Computed values

HSE06 ΔSCF on r2SCAN+rVV10 geometries predicts that a C atom (in C6O5W; bonded to O and W; one of 4 alike) of reacted W(CO)6 (split into C6O5W (on Al and N) and O (on Al)) on clean AlN(10-10) (coverage 1.08 per nm²) (remark: its lab check passed, but had no case like this; other products may be lower; less sure, as electrons probably drifted into a level that the hole pulls down) has a core-level C 1s binding energy (from the vacuum level of the adsorbate-free surface, calibrated to one measured line) of 292.16 eV.

PBEsol ΔSCF on r2SCAN+rVV10 geometries gives a C atom (in C4H13N2Si; bonded to 3 H and N; C-N 1.50 Å; one of 2 alike) of the adsorbed product of the step O-H* + SiH(NMe2)3 → O-SiH(NMe2)2* + HNMe2 on chlorinated α-phase Al2O3(0001) bearing 5.1 terminal chlorine (Cl) and 5.1 bridging OH groups per nm² (coverage 0.73 per nm²) (remark: its lab check passed, but had no case like this; the product may have lower forms) a core-level C 1s binding energy (from the vacuum level of the adsorbate-free surface, calibrated to one measured line) of 292.32 eV.

PBEsol ΔSCF on r2SCAN+rVV10 geometries gives a C atom (bonded to O and Ru, and to 2 Co of the surface) of intact adsorbed tricarbonyl(1,3-cyclohexadiene)ruthenium on pristine cobalt (0001) substrate (coverage 1.19 per nm²) (remark: its lab check passed, but had no case like this) a core-level C 1s binding energy (from the Fermi level, calibrated to one measured line) of 285.63 eV.

PBEsol ΔSCF on r2SCAN+rVV10 geometries predicts that a C atom (bonded to O and 2 C) of intact adsorbed hexafluoroacetylacetone (enol) on pristine anatase TiO2(101) (coverage 0.86 per nm²) (remark: its lab check passed, but had no case like this; at best metastable, as a reacted form is lower) has a core-level C 1s binding energy (from the vacuum level of the adsorbate-free surface, calibrated to one measured line) of 291.90 eV.